Computed values

α-cristobalite SiO2(101) surface with 4.9 single silanol groups per nm², C atom (in C9H23HfN3; bonded to H, N and C) of the adsorbed product of the step O-Hf(NEtMe)3* + H → O-Hf(NEtMe)2(NMeCHMe)* + H2 (earlier: Hf(NEtMe)4 binds at O-H and loses NEtMe as HNEtMe), 0.61 nm⁻² coverage by r2SCAN on r2SCAN+rVV10 geometries (remark: the product may have lower forms) → Bader charge of C (ground state) 0.40 e, Bader charge of C (with the core hole, counting its charge) -0.62 e, local spin moment of C (ground state) 0.37 μB, local spin moment of C (with the core hole) 0.30 μB, adsorbate's gain of Bader electrons with the core hole (which overstates the charge transfer) 0.11